First-principles data

- ZnYGe in #194: rev-vdW-DF2 volume per atom 20.0 Å3/atom
- (011)-oriented SiTe surface in #62: DFT-r2SCAN surface energy σ 0.03 J m-2
- Mg2SrSb2 in #164: r2SCAN+rVV10 bulk modulus 43 GPa
- Ga11Ca3 in #71: r2SCAN+rVV10 volume per atom 19.4 Å3/atom
- α-W2La2O9: DD-r2SCANH with spin-orbit coupling theoretical energy band gap 5.27 eV
- Hf3O in #167: the Boltzmann equation for a metal (on r2SCAN's electron-phonon coupling, with PBEsol's spin-orbit correction) electronic mean free path ℓ at T = 300 K 7.5 nm, ρ_ph(300 K) 53.76 uOhm cm, electrical resistivity of a square nanowire 8 nm wide at 300 K (r2SCAN, with any SOC correction) 52.3 uOhm cm, r2SCAN Drude scattering time τ of electrons at 300 K, including any SOC correction 21.5 fs, resistivity anisotropy ρ_max/ρ_min (r2SCAN, with any spin-orbit correction) 2.41, ρ_ph(300 K) along the best-conducting direction (r2SCAN, SOC-corrected where applicable) 32.81 uOhm cm
- betaII-FeLi2SiO4: DFT-HSE06 theoretical energy band gap 3.66 eV
- Mg6SiO8 in #225: DFT-HSE06 volume per atom 9.5 Å3/atom
- RhFeCa3O6 in #167: DFT-r2SCAN shear modulus G 68 GPa, modulus of elasticity in tension 174 GPa
- PaLuO4 in #123: DFT-HSE06 volume per atom 12.5 Å3/atom
- VBiO4 in #52: r2SCAN+rVV10 formation energy per atom -2.11 eV/atom
- β-Pt2Si: r2SCAN, from the Fermi surface ⟨ω_p⟩ 3.95 eV